reaction Ru(C6H6)(chd)* → Ru(cyclo[CH2CHCHCHCHCH])(C6H6)* + H* on Ru(10-15) precovered with 5.9 O per nm², 1.69 nm² cell, chd: 1,3-cyclohexadiene by harmonic transition-state theory on optB88-vdW//rev-vdW-DF2 (remark: the same calculation in rev-vdW-DF2 missed its lab check on clean surfaces' barriers; the layer rearranges into a higher form than its reference, and a lower one may exist; an adsorbate's ring lies on the surface, and has nearly left its metal; the barrier may be far too high, as the path may not begin at the reactant's lowest pose; the search may have missed a lower arrangement of the layer; the barrier may be too low, as DFT didn't follow the whole path; may be too fast, as any rise to the separated fragments isn't counted) -> log₁₀ of the forward rate constant kf (s⁻¹) at 200 °C 9.3, log₁₀ of the forward rate constant kf (s⁻¹) at 300 °C 10.1, log₁₀ of the forward rate constant kf (s⁻¹) at 400 °C 10.7
H2O(a) → OH(a) + H(a) on the Ir(211) surface with a preadsorbed fluorine density of 14.6 atoms/nm², slab area 1.09 × 10⁻¹⁴ cm² per cell by harmonic transition-state theory on RPBE//rev-vdW-DF2 (remark: the layer has a lower arrangement that the search missed; the barrier may be too high, as the path starts above the reactants' lowest state; the layer rearranges into a higher form than its reference, and a lower one may exist) -> log₁₀ of the forward rate constant kf (s⁻¹) at 200 °C -18.3, log₁₀ of the forward rate constant kf (s⁻¹) at 300 °C -12.8, log₁₀ of the forward rate constant kf (s⁻¹) at 400 °C -8.9, decadic logarithm of the reactive sticking coefficient at 300 °C in the absence of blocking by the layer -18.2
reaction Mo(PhEt)2* + O* → Mo(PhEt)* + cyclo[C(CH2CH3)(O)CHCHCHCHCH]* on Mo(110) precovered with 9.1 O per nm², 1.75 nm² cell, PhEt: ethylbenzene by harmonic transition-state theory on r²SCAN+rVV10//rev-vdW-DF2 (remark: the same calculation in rev-vdW-DF2 missed its lab check on clean surfaces' barriers; includes a transfer of charge that depends on the cell, and is probably overstated; the path may rise further; only an estimate, as no saddle converged; may be too fast, as any rise to the separated fragments isn't counted) -> log10 of the forward reaction rate per site in s⁻¹ at unit coverages and 200 °C -4.9, log10 of the forward reaction rate per site in s⁻¹ at unit coverages and 300 °C -1.9, log10 of the forward reaction rate per site in s⁻¹ at unit coverages and 400 °C 0.2
SiH2Cl2* → SiHCl2* + H* on Si-terminated tetragonal WSi2(112) with 14.5 preadsorbed Si atoms/nm², slab area 1.24 × 10⁻¹⁴ cm² per cell by harmonic transition-state theory on optB88-vdW//rev-vdW-DF2 (remark: the same calculation in rev-vdW-DF2 missed its lab check on clean surfaces' barriers; the surface itself rearranges; the layer rearranges into a lower form than its reference; an adsorbed state may be short-lived; the search may have missed a lower arrangement of the layer) -> log₁₀ of the forward rate constant kf (s⁻¹) at 200 °C 8.5, log₁₀ of the forward rate constant kf (s⁻¹) at 300 °C 9.1, log₁₀ of the forward rate constant kf (s⁻¹) at 400 °C 9.4
reaction (Cp)* → CHCHCHCHCH* on Co/Si-terminated CoSi2(110) by harmonic transition-state theory on optB88-vdW//rev-vdW-DF2 (remark: the same calculation in rev-vdW-DF2 missed its lab check on barriers) -> log₁₀ of the forward rate constant kf (s⁻¹) at 200 °C 4.3, log₁₀ of the forward rate constant kf (s⁻¹) at 300 °C 5.9, log₁₀ of the forward rate constant kf (s⁻¹) at 400 °C 7.1, log₁₀ of the backward rate constant kb (s⁻¹) at 300 °C 4.7
the reaction AlBrCl2* → AlBrCl* + Cl* on Al-terminated D023-ZrAl3(110) by harmonic transition-state theory on r²SCAN+rVV10//rev-vdW-DF2 (remark: the same calculation in rev-vdW-DF2 missed its lab check on barriers) -> log₁₀ of the forward rate constant kf (s⁻¹) at 200 °C 11.3, log₁₀ of the forward rate constant kf (s⁻¹) at 300 °C 11.6, log₁₀ of the forward rate constant kf (s⁻¹) at 400 °C 11.8, log10 kb (s⁻¹ per site, unit coverages) at 300 °C 11.0, log₁₀ of the surface reaction probability per collision from the gas phase at 300 °C 0.0
the reaction hfac* + NH3* → Hhfac* + NH2* on Rh(100), Hhfac: hexafluoroacetylacetone (enol), hfac: hexafluoroacetylacetonate by harmonic transition-state theory on optB88-vdW//rev-vdW-DF2 (remark: the same calculation in rev-vdW-DF2 missed its lab check on barriers; a lower minimum lies just before the saddle) -> log10 of the forward reaction rate per site in s⁻¹ at unit coverages and 200 °C 4.3, log10 of the forward reaction rate per site in s⁻¹ at unit coverages and 300 °C 5.4, log10 of the forward reaction rate per site in s⁻¹ at unit coverages and 400 °C 6.3
CH3CH2CH(a) → CH3CH2C(a) + H(a) on the Si-terminated (110) face of Mo5Si3 by harmonic transition-state theory on r²SCAN+rVV10//rev-vdW-DF2 (remark: the same calculation in rev-vdW-DF2 missed its lab check on barriers) -> log₁₀ of the forward rate constant kf (s⁻¹) at 200 °C 8.4, log₁₀ of the forward rate constant kf (s⁻¹) at 300 °C 9.2, log₁₀ of the forward rate constant kf (s⁻¹) at 400 °C 9.8, log10 kb (s⁻¹ per site, unit coverages) at 300 °C 4.9
SiHCl3* → SiCl3* + H* step on Co/Si-terminated CoSi(100) carrying 0.6 preadsorbed 1,4-diisopropyl-1,4-diazabutadiene (iPr-dad) ligands per nm², 1.56 nm² cell, iPr-dad: 1,4-diisopropyl-1,4-diazabutadiene by harmonic transition-state theory on RPBE//rev-vdW-DF2 (remark: may be too fast, as any rise to the separated fragments isn't counted) -> log₁₀ of the forward rate constant kf (s⁻¹) at 200 °C 10.9, log₁₀ of the forward rate constant kf (s⁻¹) at 300 °C 11.3, log₁₀ of the forward rate constant kf (s⁻¹) at 400 °C 11.6, decadic logarithm of the reactive sticking coefficient at 300 °C in the absence of blocking by the layer -0.9
CuI* → Cu* + I*, θ-CuAl2(001), Al-terminated, 6.2 C2H5·nm⁻² pre-adsorbed, slab area 1.46 × 10⁻¹⁴ cm² per cell by harmonic transition-state theory on RPBE//rev-vdW-DF2 (remark: the surface itself rearranges; the layer rearranges into a higher form than its reference, and a lower one may exist; the layer has a lower arrangement that the search missed; the barrier may be too high, as the path starts above the reactants' lowest state; the saddle has no imaginary mode on a rigid slab) -> log₁₀ of the forward rate constant kf (s⁻¹) at 200 °C 4.7, log₁₀ of the forward rate constant kf (s⁻¹) at 300 °C 6.0, log₁₀ of the forward rate constant kf (s⁻¹) at 400 °C 6.9
reaction HI* + O* → OH* + I* on Mo/Si-terminated tetragonal MoSi2(110) by harmonic transition-state theory on RPBE//rev-vdW-DF2 -> log10 of the forward reaction rate per site in s⁻¹ at unit coverages and 200 °C 11.8, log10 of the forward reaction rate per site in s⁻¹ at unit coverages and 300 °C 11.8, log10 of the forward reaction rate per site in s⁻¹ at unit coverages and 400 °C 11.9, log10 kb (s⁻¹ per site, unit coverages) at 300 °C 6.0
AlHCl(a) → AlCl(a) + H(a) on the Al-terminated (100) face of NiAl by harmonic transition-state theory on RPBE//rev-vdW-DF2 -> log₁₀ of the forward rate constant kf (s⁻¹) at 200 °C 9.9, log₁₀ of the forward rate constant kf (s⁻¹) at 300 °C 10.5, log₁₀ of the forward rate constant kf (s⁻¹) at 400 °C 10.9, log10 kb (s⁻¹ per site, unit coverages) at 300 °C 7.1
AlH(CH3)2I* → Al(CH3)2I* + H* step on the (001) face of Al/Cu-terminated η2-CuAl, indexed with b < c < a by harmonic transition-state theory on r²SCAN+rVV10//rev-vdW-DF2 (remark: the same calculation in rev-vdW-DF2 missed its lab check on barriers; the barrier may be too low, as DFT didn't follow the whole path) -> log₁₀ of the forward rate constant kf (s⁻¹) at 200 °C 5.6, log₁₀ of the forward rate constant kf (s⁻¹) at 300 °C 6.7, log₁₀ of the forward rate constant kf (s⁻¹) at 400 °C 7.5, log10 kb (s⁻¹ per site, unit coverages) at 300 °C 7.0
reaction cyclo[C(CH3)(NCH3)N(CH3)SiH]* → cyclo[C(CH3)(NCH3)N(CH3)Si]* + H* on Ni/Si-terminated NiSi(010) (axes b < a < c) by harmonic transition-state theory on rev-vdW-DF2 (remark: this method missed its lab check on barriers; only an estimate, as no saddle converged) -> log₁₀ of the forward rate constant kf (s⁻¹) at 200 °C 11.1, log₁₀ of the forward rate constant kf (s⁻¹) at 300 °C 11.3, log₁₀ of the forward rate constant kf (s⁻¹) at 400 °C 11.5
CH2C(C)C(C)CH2* → CH2C(C)CC* + CH2* on Al/Ru-terminated RuAl(110) by harmonic transition-state theory on RPBE//rev-vdW-DF2 -> log₁₀ of the forward rate constant kf (s⁻¹) at 200 °C -1.3, log₁₀ of the forward rate constant kf (s⁻¹) at 300 °C 1.3, log₁₀ of the forward rate constant kf (s⁻¹) at 400 °C 3.1, log10 kb (s⁻¹ per site, unit coverages) at 300 °C 4.3
Zn(C2H5)2* + WO2Cl2* → Zn(C2H5)2Cl* + WO2Cl* on W(110) by harmonic transition-state theory on rev-vdW-DF2 (remark: this method missed its lab check on barriers; a pose with a barely broken bond is lower; the path's real top is probably higher; only an estimate, as no saddle converged) -> log10 of the forward reaction rate per site in s⁻¹ at unit coverages and 200 °C -3.7, log10 of the forward reaction rate per site in s⁻¹ at unit coverages and 300 °C -0.7, log10 of the forward reaction rate per site in s⁻¹ at unit coverages and 400 °C 1.3